Simulation summary

[PBEsol] tin sulfide (SnS₂), isolated sheet, uniaxial Δa/a_0 = -1.6%, with a the shortest lattice vector: theoretical smallest direct gap = 1.810 eV